Simulation summary

When CaY2PPo2 in P-3m1, trigonal is calculated with PBEsol, the phonon-limited resistivity at 300 K is 35 μΩ cm.

We ran r2SCAN on AcTeBr in P21/c, monoclinic and found that its density is 5.89 g/cm³, its energy above competing phases is 69 meV/atom and its cohesive energy is 4.46 eV/atom.

When K2SiH2F4 in Imm2, orthorhombic is calculated with DD-RSH-CAM, the calculated band gap is 10.5 eV.

When the Lu-Tl compound LuTl3 in Pm-3m, cubic is calculated with anisotropic Eliashberg theory in PBEsol, the superconducting temperature by anisotropic Eliashberg theory is 1.3 K.

As measured, Hg3TaF6 (phase not stated) has a band gap of 0 eV (a metal, no gap). We ran rev-vdW-DF2 on Hg3TaF6 in P-31m and found that its calculated band gap is 0.0 eV.

When Cs2Si2Se5 in C2/c is calculated with r2SCAN+rVV10 with independent particles and HSE06's gap, at 589 nm, the birefringence at 589 nm, if that lies below the direct gap is 0.161 and the refractive index at 589 nm, if that lies below the direct gap is 2.25.

We ran r2SCAN on the Ba-Cu-Ag compound Ba2Cu3Ag in P-6m2, hexagonal and found that its magnetic moment is 0.0 μB per atom.

When the Sr-Mg-Pd compound SrMg2Pd in Cmcm, orthorhombic is calculated with r2SCAN, the volume is 25 Å³ per atom.